Simulation summary

formula; symmetry; system; functional; remark; result
Pca2₁ HfO2 with 3.12% Ba on cation sites, compensated by vacancies on 1.56% of O sites; -; (001) film, -3% biaxial strain, Hf31BaO63 SQS cell, homogeneous polarization switching via the tetragonal phase; r²SCAN+rVV10; "this method missed its lab check; real films switch at far lower fields"; "Ec (intrinsic, max. path slope, forward) 20.0 MV/cm; intrinsic coercive field from the maximum slope of the switching path, backward 10.9 MV/cm"
gas-phase DEA reaction SiHCl2 + e⁻ → SiHCl⁻ + Cl; -; -; r²SCAN-D4//ωB97X-D3(BJ); not checked against measurements; thermochemical threshold at 0 K 2.31 eV
Si substituting for Co at the coincidence interface of B20 CoSi(001) with Ru(0001); -; 0.96 nm² per antisite atom, 5:15 coincidence of surface unit cells, 11.6° in-plane rotation, strain in Ru of 2.5% and -1.4%; PBEsol; "not checked against measurements; an idealized interface, with no sites tried inside the Ru; the interface was relaxed in a higher electronic state"; energy of the solute at its most stable segregation site minus that on a substitutional site in bulk CoSi -2.74 eV
the reaction Ta(CH3O)2N* → Ta(CH3O)N* + CH3O* on N-terminated ε-TaN(10-11); -; -; rev-vdW-DF2; an earlier saddle may be higher; "Ta-O separation at the saddle point for the dissociating bond 3.20 Å; ν_imag of the transition state (magnitude, slab frozen) 98 1/cm; q_Bader(ads) at the TS -0.52 e; ZPE(TS) − ZPE(reactant state) -0.03 eV"
tetragonal LaIr2As2; P4/nmm; r2SCAN-relaxed structure; r²SCAN with spin–orbit coupling; -; mean Fermi velocity vF 3.80 ×10⁵ m/s
gas-phase electron-impact dissociative ionization SnH2I2 + e⁻ → I⁺ + SnH2I + 2e⁻; -; -; CCSD(T)//ωB97X-D3(BJ); not checked against measurements; thermochemical threshold at 0 K 12.87 eV
cubic W; Im-3m; step edge parallel to [1-10] between (110) terraces, unreconstructed monatomic step, vicinal (9 9 -2) surface, terrace width 14.2 Å, W atom with coordination number 13 (cutoff 3.28 Å); PBEsol; -; "displacement u⊥ from the bulk lattice site (normal to the vicinal plane, positive outwards) 0.09 Å; mean bond-length relaxation (d − d_bulk)/d_bulk -0.4 %; centre of the occupied d band (εd − EF) -2.81 eV"
dissociation of adsorbed HI into adsorbed H and I on Si-terminated tetragonal MoSi2(112); -; -; r²SCAN+rVV10//rev-vdW-DF2; not checked against measurements; reaction energy E_rxn, non-interacting separate adsorbates -1.99 eV
cubic AlSb; F-43m; four-layer ABAB-stacked (hexagonal) inclusion on (111), both boundaries taken together; PBEsol on r²SCAN geometries; -; fault-induced potential step ΔV (electron potential energy), crossing towards the cation face 0.017 eV
a-Ga2O3; -; "Ga atom (bonded to 4 O; to 5 O without the defect; 2.28 Å from the defect) at an O vacancy holding one H (charge +1; as H on metal; the missing O was bonded to 3 Ga; nearest metals Ga at 1.8 Å, Ga at 2.0 Å, Ga at 2.3 Å, Ga at 3.1 Å and Ga at 3.2 Å)"; HSE06 on r²SCAN geometries; "such values missed their lab check; a learned potential made the glass"; ⁷¹Ga NMR quadrupolar coupling parameter C_Q 29.3 MHz
transition state of the gas-phase silylation Mo(N(CH3)2)4 + SiH4 → Mo(N(CH3)2)3(SiH3) + HN(CH3)2; -; singlet PES; ωB97X-V; -; "modulus of the imaginary frequency ω‡ 1316 1/cm; Mo···H separation in the additional bonding contact between the reactants 2.04 Å; Mayer bond order of the extra molybdenum–hydrogen bond connecting the two reactant fragments 0.19; net Hirshfeld charge on the first reactant moiety 0.18 e"
gas-phase DEA reaction SiH2(SH) + e⁻ → SiH(SH)⁻ + H; -; -; ωB97M-V//ωB97X-D3(BJ); not checked against measurements; thermochemical threshold at 0 K 1.45 eV
SiH3Cl* dissociation to SiH2Cl* and H* on the Ni/Si-terminated NiSi(111) surface with 2.6 preadsorbed Si atoms per nm²; -; surface cell area 1.16 nm²; optB88-vdW//rev-vdW-DF2; not checked against measurements; reaction energy E_rxn, non-interacting separate adsorbates -0.68 eV
Cu3Au-type LiAu3; -; r2SCAN-relaxed structure; r²SCAN + Boltzmann transport with a constant mean free path; "this method missed its lab check; the mean Hall coefficient's sign depends on the scattering that is assumed; the bands' parts of the mean Hall coefficient nearly cancel, so unequal scattering could change even its sign"; ordinary Hall coefficient R0 in the weak-field limit at 295 K (negative for electron-like carriers) -0.478 ×10⁻¹⁰ m³/C
wurtzite GaN; P63mc; Ca_Ga-H_i pair, spin-polarized, total moment 1 μB at charge state +1 and 0 μB at charge state 0; DD-r²SCAN; "from an extrapolated curve; such barriers missed their lab check, and real ones can be far lower"; "classical hole trapping barrier from configuration-coordinate potential energy curves, defect charge 0 before capture 0.03 eV; Marcus barrier for valence-band hole capture by the 0 charge state 0.03 eV"
gaseous Zn(SH); -; name: (sulfanyl)zinc; ωB97M-V without VV10//ωB97X-D3(BJ); -; μ_tot 1.85 D
amorphous InGaZnO4; -; "O atom (bonded to 2 In and 2 Zn; 2.70 Å from the defect) at an O vacancy (charge 0; the missing O was bonded to 3 In and 1 Zn; nearest metals Zn at 1.6 Å, In at 1.6 Å, In at 2.3 Å, In at 2.5 Å and Ga at 3.6 Å)"; HSE06 on r²SCAN geometries; "such values missed their lab check; a learned potential made the glass; the sign means little, as η is near 1"; NQCC C_Q for ¹⁷O -2.84 MHz
alpha-quartz SiO2; P3221; Bi_Si defect, spin-polarized, total moment 0 μB at charge state +1 and 1 μB at charge state 0; HISS; such barriers missed their lab check, and real ones can be far lower; "classical hole trapping barrier from configuration-coordinate potential energy curves, defect charge 0 before capture 0.35 eV; Marcus barrier for valence-band hole capture by the 0 charge state 0.32 eV"
gaseous P(OH)3; -; name: trihydroxyphosphine; binary-encounter-Bethe (BEB) theory on Hartree-Fock orbitals with an ωB97M-V threshold; not checked against measurements; "peak electron-impact TICS 7.89 Å²; electron kinetic energy at the ionisation cross-section peak (E_peak) 90 eV"
gas-phase dissociative ionization e⁻ + CH2FCF2 → CH2=CF2 + F⁺ + 2 e⁻; -; parent molecule: 1,1,2-trifluoroethyl radical; ωB97M-V//ωB97X-D3(BJ); not checked against measurements; thermochemical threshold at 0 K 19.39 eV
Ir; Fm-3m; in tension along [100], other stresses relaxed; PBEsol; -; "σ_true (tension, ε = 1%) 4.95 GPa; σ_true (tension, ε = 2.5%) 12.1 GPa; σ_true (tension, ε = 5%) 23.0 GPa; σ_true (tension, ε = 7.5%) 32.3 GPa; σ_true (tension, ε = 10%) 39.7 GPa"
an isolated pair of neutral Ga and Se atoms; -; lowest electronic state found, positive if the Se end is positive; scalar-relativistic r²SCAN; -; dipole moment with the atoms 2 Å apart -2.33 D
amorphous InZnO_x (In/Zn = 1/1); -; "Zn atom (bonded to 4 O; 2.61 Å from the defect) at interstitial H (charge +1; as a hydroxyl; nearest metals Zn at 2.4 Å, In at 2.5 Å, Zn at 2.6 Å, In at 2.6 Å and In at 2.7 Å)"; r2SCAN; "such values missed their lab check; a learned potential made the glass"; "electric quadrupole interaction constant C_Q(⁶⁷Zn) -9.9 MHz; asymmetry parameter of the nuclear quadrupole interaction 0.87"
substitutional W at the Nb site 4.1 Å below the Si-terminated NbSi2(10-12) surface; -; -; BEEF-vdW on rescaled rev-vdW-DF2 geometries; the same calculation in rev-vdW-DF2 missed its lab check on pure metals; ΔE_sub (W from W(s), Nb to Nb(s)) 0.71 eV
CH3C on CoSi(100) with mixed Co/Si termination; -; surface cell area 1.17 nm²; RPBE//rev-vdW-DF2; "not checked against measurements; the surface itself rearranges; lies above a mixture of thinner and denser layers in rev-vdW-DF2"; ΔEf per adsorbate at 9.4 nm^-2 vs. CH4(g) and H2(g), mean 3.45 eV
monoclinic (P21/c) ZrO2 with Ge on 12.5% of the cation sites, with the dopants clustered on neighbouring sites; -; stress-free, Zr28Ge4O64 cell; HSE06; not checked against measurements; "min(apc, bpc, cpc) 5.073 Å; bpc (apc ≤ bpc ≤ cpc) 5.111 Å; largest of the three pseudocubic cell lengths 5.366 Å"
SiH3Br adsorbed on the Si-terminated Mo3Si(110) surface; -; -; rev-vdW-DF2; "this method missed its lab check on binding energies; some starts fell apart, so it may be short-lived"; "ΔG_ads (harmonic approximation, 200 °C, 10 Pa) -0.37 eV; ΔG_ads (harmonic approximation, 300 °C, 10 Pa) -0.11 eV; ΔG_ads (harmonic approximation, 400 °C, 10 Pa) 0.14 eV"
4H-SiC; -; B_i defect, 4H polytype, +3 charge state, free-carrier scattering neglected, directionally averaged; r²SCAN + T-matrix and Boltzmann transport; "this method missed its lab check on dopants that give free carriers; the defect's scattering is probably a little low"; "lattice thermal conductivity at 300 K for a defect concentration of 1 × 10¹⁷ cm⁻³ 428 W m⁻¹ K⁻¹; phononic thermal conductivity at 300 K with 1 × 10¹⁸ defects per cubic centimeter 425 W m⁻¹ K⁻¹; lattice thermal conductivity (LTC) with 1 × 10^19 defects/cm^3 at T = 300 K 400 W m⁻¹ K⁻¹; 300 K lattice thermal conductivity at a defect density of 1E20 cm-3 307 W m⁻¹ K⁻¹; phononic thermal conductivity at 300 K with 1 × 10²¹ defects per cubic centimetre 185 W m⁻¹ K⁻¹"
pseudomorphic Ag film on monolayer WSe2; -; 1 ML; r²SCAN+rVV10; -; "WF 4.95 eV; minimum first-layer–substrate Se distance 2.87 Å; net atomic charge from Bader analysis, per first-layer atom 0.03 e; absolute Hirshfeld spin moment per atom of the top layer 0.00 Bohr magnetons; d-band center of the top layer relative to the Fermi level -3.61 eV"
gas-phase dissociative electron attachment e⁻ + Sn(allyl)Cl3 → Sn(allyl)Cl2⁻ + Cl; -; -; B2GP-PLYP-D3(BJ)//ωB97X-D3(BJ); not checked against measurements; thermochemical threshold at 0 K 0.34 eV
amorphous InGaO_x (In/Ga = 3/1); -; "In atom (bonded to 6 O; 3.36 Å from the defect) at interstitial H (charge -1; as H on metal; nearest metals In at 1.9 Å, In at 2.0 Å, Ga at 3.0 Å, In at 3.1 Å and In at 3.4 Å)"; LAK on r²SCAN geometries; "such values missed their lab check, which had only other elements; a learned potential made the glass; usually not the lowest form at this charge; includes a lasting rearrangement of the glass"; C_Q (e²qQ/h) of ¹¹⁵In 58 MHz
dissociation of gaseous ZrF2(OH) into ZrF2 and OH; -; -; PBE0-D3(BJ)//ωB97X-D3(BJ); "not checked against measurements; a ground state's spin is unsure"; BDE(0 K) 5.59 eV